Computed values

With DFT (r2SCAN), we obtain for an In atom (bonded to 5 O; 3.23 Å from the defect) at an O vacancy (charge +2; the missing O was bonded to 1 In, 1 Ga and 1 Zn; nearest metals In at 2.2 Å, Ga at 2.4 Å, Zn at 2.7 Å, Zn at 2.8 Å and In at 3.2 Å) in amorphous InGaZnO$_4$ (remark: such values missed their lab check, which had only other elements; a learned potential made the glass) a ¹¹⁵In quadrupolar coupling constant C_Q of -225 MHz and an asymmetry parameter of the nuclear quadrupole interaction of 0.64.